* UBi (uranium monobismuthide) (R3̄m): r2SCAN+rVV10 size of the spin moment per uranium atom with spin-orbit interaction included 2.58 μ_B, spin contribution to the total magnetic moment with SOC 2.83 μB per formula unit
* kieserite-type MgSeO₄·H₂O (C2/c): r2SCAN meta-GGA band gap pressure coefficient 46.5 meV/GPa, calculated band-gap deformation potential dE_g/d ln V -2.20 eV, calculated change in the smallest direct energy gap per unit volumetric strain -2.20 eV, K 47.4 GPa
* K₂NiN₄O₁₂ (Cc): r2SCAN+U K 3p orbital occupancy per atom 6.0, centroid of the occupied K 3p PDOS (E_VBM = 0) -11.39 eV, Ni 3d orbital occupancy per atom 8.2, centroid of the occupied Ni 3d PDOS (E_VBM = 0) -2.70 eV, N 2p orbital occupancy per atom 1.8, centroid of the occupied N 2p PDOS (E_VBM = 0) -7.99 eV
* Al₂GaY₂ (C2/m): r2SCAN meta-GGA first-neighbor distance r(Ga–Al) 2.59 angstrom, first-neighbor distance r(Y–Al) 3.06 angstrom